Computed values

transition-state theory on rev-vdW-DF2//r2SCAN+rVV10 predicts that the reaction O-H* + GeCl4 + NMe3 → O-GeCl3* + NMe3·HCl (first ligand exchange) on α-cristobalite SiO2(101) at a hydroxyl coverage of 4.9 nm⁻² (one OH per silanol Si) (1.63 nm² cell) (remark: r2SCAN+rVV10 missed its lab check on barriers; the products lie above the transition state) has a log10 of the rate constant of crossing the barrier in s⁻¹ (from the adsorbed state, 100 °C) of 3.2, a log10 of the rate constant of crossing the barrier in s⁻¹ (from the adsorbed state, 200 °C) of 5.0, a log10 of the rate constant of crossing the barrier in s⁻¹ (from the adsorbed state, 300 °C) of 6.1 and a log10 of the rate constant of crossing the barrier in s⁻¹ (from the adsorbed state, 400 °C) of 6.9.
r2SCAN+rVV10//rev-vdW-DF2 predicts that Mo(acac)3 adsorbed on H-precovered Mo(110) (9.1 H/nm²) (1.75 nm² cell, acac: acetylacetonate) (remark: the same calculation in rev-vdW-DF2 missed its lab check on clean surfaces) has an adsorption energy (negative if bound) of -5.70 eV and a change in adsorption energy from the clean surface (positive if weaker) of 1.59 eV.
PBEsol predicts that magnesium volume diffusion in crystalline fcc copper (remark: the same calculation in r2SCAN missed its lab check) has an activation energy including any defect formation of 1.88 eV.
r2SCAN+rVV10 predicts that hydroxylated tetragonal SrTiO3(001) (SrO termination, reconstructed) with Sr-Sr bridging OH and lattice OH, after replacing 5.0 OH per nm² with Cl (1.21 nm² cell) (remark: a rebuilt layer, which a real surface needn't reach; from a provisional projection) has a mean Cl-Sr ICOHP (added Cl bonded to 2 Sr) of -1.18 eV and a mean Cl-Sr bond order ICOBI (added Cl bonded to 2 Sr) of 0.17.
RPBE//rev-vdW-DF2 gives H2(ads) → 2 H(ads) on Ir(211) with 9.1 preadsorbed O atoms per nm² (1.09 nm² cell) (remark: the layer has a lower arrangement that the search missed; the search may have missed a lower arrangement of the layer; the saddle is mainly another motion than the bond's breaking; the clean surface's value is doubtful) an energy of the transition state less that on the clean surface, both relative to the gas of 0.15 eV.
HSE06 predicts that Si-site Ge complexed with a C monovacancy (Ge_Si–V_C) in 4H-CSi (on the hexagonal site of Si and the quasi-cubic site of C, net spin 1 μB at charge -1 and 0 μB at charge -2) (remark: such values missed their lab check) has a relaxation energy (charge -1, from the geometry of charge -2) of 0.61 eV, a Huang Rhys factor (charge -1, from the geometry of charge -2) of 22, an effective phonon energy (charge -1, along the -1/-2 configuration coordinate) of 25 meV, a relaxation energy (charge -2, from the geometry of charge -1) of 0.70 eV, a Huang Rhys factor (charge -2, from the geometry of charge -1) of 19 and an effective phonon energy (charge -2, along the -1/-2 configuration coordinate) of 33 meV.
transition-state theory on PBEsol predicts that a single Pd atom adsorbed at the B step edge (triangular microfacet) of Hf(0001) (remark: the same calculation in r2SCAN+rVV10 missed its lab check on barriers) has a rate per path of hopping along the step's foot (25 °C) of 1e+10 s⁻¹ and a rate per path of hopping along the step's foot (100 °C) of 2.6e+10 s⁻¹.
PBEsol predicts that Al,P-codoped polar orthorhombic HfO2 (Pca2₁) with 3.12% Al and 3.12% P on the cation sites (stress-free, one quasi-random Hf30AlPO64 cell) (remark: a more distorted form of the stress-free polar phase is lower) has a mean static permittivity (at fixed strain) of 23.3, a static permittivity along the long axis a (at fixed strain) of 19.8, a static permittivity along b (at fixed strain) of 25.0 and a static permittivity along the polar axis c (at fixed strain) of 25.0.
DD-PBE0 on HSE06 geometries predicts that Ti-site Ni (Ni_Ti) in anatase (O2Ti) (charge +1, spin 1/2, about Cs symmetry, nucleus: O with 1 Ni at 1.84 Å and 2 Ti at 1.95 to 1.97 Å, 3.65 Å from the atom with the most spin) (remark: a lower, rearranged state exists) has an isotropic ¹⁷O hyperfine coupling a of 6.43 MHz, an axial ¹⁷O hyperfine coupling b (A∥ = a + 2b) of 3.03 MHz, a quadrupole coupling eQVzz/h of ¹⁷O of -6.99 MHz and a net spin on the atom (in its Voronoi cell) of -0.015 electrons.
transition-state theory on RPBE with r2SCAN+rVV10's prefactor gives an isolated Hf adatom on Nb(110) (remark: the same calculation in r2SCAN+rVV10 missed its lab check on barriers) a rate per path of hopping in the easiest direction (25 °C) of 6.6e+07 s⁻¹, a rate per path of hopping in the easiest direction (100 °C) of 4.8e+08 s⁻¹, a rate per path of hopping in the easiest direction (250 °C) of 4.6e+09 s⁻¹ and a rate per path of hopping in the easiest direction (400 °C) of 1.6e+10 s⁻¹.
rev-vdW-DF2 gives H2O2 adsorbed on Rh(111) precovered with 3.0 CH2CHCH2 per nm² (1.01 nm² cell) (remark: this method missed its lab check on clean surfaces) an adsorption energy (negative if bound) of -0.60 eV.
ωB97M-V//ωB97X-D3(BJ) predicts that gaseous Fe(CO)2(thf) (name: dicarbonyl(tetrahydrofuran)iron) (remark: not checked against measurements; spin-contaminated; a ground state's spin is unsure) has an adiabatic electron affinity of 0.17 eV.